Calculated properties

## W2C (ditungsten carbide) (P-31m), V_W migration, self-diffusion
PBEsol on r2SCAN geometries results
remark: not checked against measurements; activation energies built on it missed their lab check
migration barrier Em (∥ [001]): 2.75 eV
upper bound on the 3D migration barrier: 3.03 eV

## diffusion of the Si vacancy in bulk C54 TiSi2
RPBE results
remark: the same calculation in r2SCAN missed its lab check
migration energy (Em): 0.41 eV

## TiC (titanium carbide) (Fm-3m), vacancy-mediated Cu diffusion, on Ti's site, paired with a vacancy of Ti
PBEsol on r2SCAN geometries results
remark: not checked against measurements; a lower path may be missing; activation energies built on it missed their lab check
migration barrier Em (∥ [111]): 4.00 eV
upper bound on the 3D migration barrier: 4.00 eV
highest saddle-point energy for solute jumps, relative to the most stable solute–vacancy pair: 2.70 eV

## Cu (copper) (Fm-3m), vacancy-mediated Si diffusion, on Cu's site, paired with a vacancy of Cu
r2SCAN results
remark: not checked against measurements
barrier to long-range 3D migration: 0.76 eV
highest saddle-point energy for solute jumps, relative to the most stable solute–vacancy pair: 0.76 eV
vacancy–solute binding energy, positive for attraction: 0.13 eV

## the Al vacancy on Al/Ni-terminated CsCl-type NiAl(110), ideal cut
RPBE results
remark: the same calculation in r2SCAN missed its lab check on pure metals' adatoms
migration energy Em for motion along [001]: 1.07 eV
Q∥ (E_f + Em) for diffusion parallel to [001], stoichiometric crystal at 300 °C: 2.42 eV
migration barrier across [001]: 1.67 eV
activation energy Q for diffusion transverse to [001], formation plus migration, at exact stoichiometry and 300 °C: 3.02 eV

## Al3Sc (scandium trialuminide) (Pm-3m), vacancy-mediated Li diffusion, on Al's site, paired with a vacancy of Al
r2SCAN results
remark: not checked against measurements; activation energies built on it missed their lab check
barrier to long-range 3D migration: 1.08 eV
highest saddle-point energy for solute jumps, relative to the most stable solute–vacancy pair: 0.67 eV

## diffusion of the interstitial H in bulk MnP-type NiSi
RPBE results
remark: not checked against measurements
migration energy (Em): 0.26 eV

## Nb4N3 (I4/mmm), vacancy-mediated Al diffusion, on Nb's site, paired with a vacancy of Nb
optB86b-vdW on r2SCAN geometries results
remark: not checked against measurements; activation energies built on it missed their lab check
activation energy for migration within the (001) plane: 3.33 eV
upper bound on the 3D migration barrier: 4.13 eV
highest saddle-point energy for solute jumps, relative to the most stable solute–vacancy pair: 1.78 eV

## WC (tungsten carbide) (P-6m2), Mg hopping between interstitial positions
optB86b-vdW on r2SCAN geometries results
remark: not checked against measurements
activation energy for migration within the (001) plane: 2.79 eV
upper bound on the 3D migration barrier: 4.56 eV
highest saddle-point energy along the Mg diffusion path relative to bulk Mg: 11.54 eV

## zinc-blende gallium arsenide, Cl hopping between interstitial positions, path: the lowest for long-range travel, charge +1
HSE06 results
barrier height for migration: 1.18 eV

## CuAu-type InGaAs2, Cl hopping between interstitial positions, an ordered alloy, path: the lowest for long-range travel within one plane, charge +1
PBEsol results
remark: not checked against measurements
barrier height for migration: 1.08 eV

## Si vacancy on the Si termination of C49-phase HfSi2(021), top atoms shifted to the lowest form found in the cut's own cell
RPBE results
remark: the same calculation in r2SCAN missed its lab check on pure metals' adatoms; uses lower magnetic states in which it wasn't relaxed
migration energy Em for motion along [100]: 0.40 eV
Q∥ (E_f + Em) for diffusion parallel to [100], stoichiometric crystal at 300 °C: 1.40 eV

## zinc-blende AlAs (F-43m), Si migration by the vacancy mechanism, path: the lowest for long-range travel, on Al's site, paired with a vacancy of Al, charge -2
r2SCAN results
remark: not checked against measurements
barrier height for migration: 2.35 eV
activation volume for migration (positive when the barrier increases with pressure): -1.8 Å3
rate of change of the diffusion barrier with equibiaxial tensile strain in the (001) plane, lowest value over orientations: -41 meV/%
biaxial strain sensitivity of the activation energy for migration, (001) plane, tension positive, signed maximum over orientations: 109 meV/%
lower limit over orientations of the slope of hopping barrier versus tensile strain, uniaxial loading along [110]: -24 meV/%
maximum strain derivative of the migration barrier over orientations, uniaxial stress along [110] (tensile strain positive): 58 meV/%

## TaC (tantalum carbide) (Fm-3m), vacancy-mediated Mn diffusion, on C's site, paired with a vacancy of C
RPBE on r2SCAN geometries results
remark: not checked against measurements; activation energies built on it missed their lab check
barrier to long-range 3D migration: 1.87 eV
highest saddle-point energy for solute jumps, relative to the most stable solute–vacancy pair: 0.87 eV

## Ru2Si (Pnma), interstitial Si
r2SCAN results
remark: this method missed its lab check on diffusion in compounds; a lower path may exist
energy barrier for migration in the a direction, Em: 1.03 eV
activation energy for diffusion along a (formation + migration), stoichiometric crystal at 300 °C: 3.99 eV
migration barrier along the a axis relative to the lowest metastable state on the path: 0.44 eV
migration energy Em (∥ b): 0.81 eV
b-axis diffusion activation energy, E_f + Em, stoichiometric crystal at 300 °C: 3.77 eV
activation energy for migration along [001]: 0.93 eV

## Cu3Al (Pmmn), complex of one Cu atom on an Al site and one Al vacancy, with the a axis shorter than b
r2SCAN results
remark: this method missed its lab check on diffusion in compounds; its lowest form is Cu vacancy plus 2 × Cu on Al's site
energy barrier for migration in the a direction, Em: 0.98 eV
activation energy for diffusion along a (formation + migration), stoichiometric crystal at 300 °C: 2.64 eV
migration barrier along the a axis relative to the lowest metastable state on the path: 0.85 eV
activated-state energy for defect transport in the a direction, measured from the unreconstructed structure: 0.80 eV
migration energy Em (∥ b): 0.98 eV
b-axis diffusion activation energy, E_f + Em, stoichiometric crystal at 300 °C: 2.64 eV

## body-centered cubic tantalum, V_Ta migration, path: a nearest-neighbour hop
r2SCAN results
barrier height for migration: 0.81 eV

## wurtzite aluminum nitride, Si hopping between interstitial positions, path: the lowest for long-range travel within one plane, charge +4
HSE06 results
remark: depends on the cell's size; not checked against measurements
barrier height for migration: 2.93 eV

## Ta4N5 (I4/m), Co hopping between interstitial positions
optB86b-vdW on r2SCAN geometries results
remark: not checked against measurements; a lower path may be missing
barrier to long-range 3D migration: 4.41 eV
highest saddle-point energy along the Co diffusion path relative to bulk Co: 6.50 eV

## Al4Ca (I4/mmm), Al-Ca divacancy
r2SCAN results
remark: this method missed its lab check on diffusion in compounds; a lower path may exist
basal-plane migration energy: 1.75 eV
sum of defect formation energy and basal-plane migration barrier, stoichiometric crystal at 300 °C: 3.07 eV
migration energy in the basal plane, referenced to the lowest-energy metastable state on the migration path: 1.61 eV

## Ti5Si3 (P63/mcm), W migration by the vacancy mechanism, on Ti's site, paired with a vacancy of Ti
RPBE on r2SCAN geometries results
remark: not checked against measurements; activation energies built on it missed their lab check
migration barrier Em (∥ [001]): 2.91 eV
upper bound on the 3D migration barrier: 4.13 eV
highest saddle-point energy for solute jumps, relative to the most stable solute–vacancy pair: 2.84 eV

## Mo5Si3 (pentamolybdenum trisilicide) (I4/mcm), V_Si center
r2SCAN results
remark: this method missed its lab check on diffusion in compounds; a lower path may exist
basal-plane migration energy: 5.75 eV
sum of defect formation energy and basal-plane migration barrier, stoichiometric crystal at 300 °C: 7.27 eV

## aluminum vacancy at the aluminum/zirconium-terminated (111) face of Al3Zr in the L12 structure, ideal cut
PBEsol results
remark: the same calculation in r2SCAN missed its lab check on pure metals' adatoms
barrier height for migration: 1.13 eV
Arrhenius activation energy for diffusion (formation + migration), stoichiometric material at 300 °C: 2.91 eV

## Ir vacancy defect on the MnP-type IrSi(010) surface terminated by both Ir and Si atoms, ideal cut
r2SCAN results
remark: this method missed its lab check on pure metals' adatoms; the perfect crystal would probably distort at 0 K; a lower path may exist; this ideal face wouldn't be stable in equilibrium; the crystal distorts easily, so it may depend on the cell
migration energy Em for motion along [100]: 1.13 eV
migration barrier across [100]: 2.57 eV

## W (tungsten) (Im-3m), vacancy-mediated Co diffusion, on W's site, paired with a vacancy of W
optB86b-vdW on r2SCAN geometries results
remark: not checked against measurements
barrier to long-range 3D migration: 1.61 eV
highest saddle-point energy for solute jumps, relative to the most stable solute–vacancy pair: 0.60 eV
vacancy–solute binding energy, positive for attraction: 0.19 eV

## TaN (tantalum nitride) (P-6m2), vacancy-mediated Mo diffusion, on Ta's site, paired with a vacancy of Ta
HSE06 on r2SCAN geometries results
remark: not checked against measurements; a hybrid on so coarse a k-mesh is unreliable in a metal; activation energies built on it missed their lab check
activation energy for migration within the (001) plane: 3.90 eV
highest saddle-point energy for solute jumps, relative to the most stable solute–vacancy pair: 3.90 eV

## rhombohedral LaAlO3 (R-3c), Cl migration by the interstitial mechanism, path: the lowest for long-range travel, charge +1
HSE06 results
remark: not checked against measurements
barrier height for migration: 2.06 eV

## Si adatom on a FeB-type TiSi(110) surface whose outermost layer is silicon, top atoms shifted to the lowest form found in the cut's own cell
PBEsol results
remark: the same calculation in r2SCAN missed its lab check on pure metals' adatoms; a lower path may exist; uses lower magnetic states in which it wasn't relaxed; this form of the face wouldn't be stable in equilibrium
migration barrier across [001]: 1.46 eV
activation energy Q for diffusion transverse to [001], formation plus migration, at exact stoichiometry and 300 °C: 1.82 eV

## 4H-silicon carbide (P63mc), Al hopping between interstitial positions, path: the lowest for long-range travel within one plane, charge +3
PBEsol results
remark: not checked against measurements
barrier height for migration: 2.25 eV
activation volume for migration (positive when the barrier increases with pressure): 1.4 Å3
strain derivative of the migration barrier for biaxial strain in the (001) plane (tensile positive): 72 meV/%
lower limit over orientations of the slope of hopping barrier versus tensile strain, uniaxial loading along [100]: 0 meV/%
maximum strain derivative of the migration barrier over orientations, uniaxial stress along [100] (tensile strain positive): 61 meV/%

## RhSi (rhodium silicide) (Pnma), complex of one Rh atom on an Si site and one Si vacancy
PBEsol results
remark: the same calculation in r2SCAN missed its lab check on diffusion in compounds; a lower path may exist
energy barrier for migration in the a direction, Em: 1.60 eV
activation energy for diffusion along a (formation + migration), stoichiometric crystal at 300 °C: 6.36 eV
migration energy Em (∥ b): 0.88 eV
b-axis diffusion activation energy, E_f + Em, stoichiometric crystal at 300 °C: 5.64 eV
activation energy for migration along [001]: 1.60 eV
activation enthalpy for diffusion parallel to c, ΔHf + ΔHm, at stoichiometry and 300 °C: 6.36 eV

## HfZrO4 (HZO) (Pc), Zn hopping between interstitial positions, an ordered alloy, path: the lowest for long-range travel along one line, charge +2
PBEsol results
remark: not checked against measurements
barrier height for migration: 1.55 eV

## WN (tungsten mononitride) (Pm-3m), Au hopping between interstitial positions
optB86b-vdW on r2SCAN geometries results
remark: not checked against measurements
barrier to long-range 3D migration: 3.54 eV
highest saddle-point energy along the Au diffusion path relative to bulk Au: 8.68 eV